DFT results

compound & symmetry & system & theory & remark & net spin magnetization summed over all La sites [electrons] & net spin magnetization summed over all O sites [electrons] & net spin magnetization summed over all Si sites [electrons] \\
\hline
hexagonal La2O3 & P-3m1 & Si on La's site, charge 0, spin 1/2, about Cs symmetry & PBEsol on HSE06 geometries & this charge is never the stable one; probably depends on the cell's size & 0.58 & 0.42 & 0.00 \\